Calculated properties

formula & symmetry & functional & N(E) within ~0.4 eV of E$_F$ [states/eV per atom] \\
\hline
Nb$_3$WO$_8$ & Cmmm & r2SCAN & 0.420 \\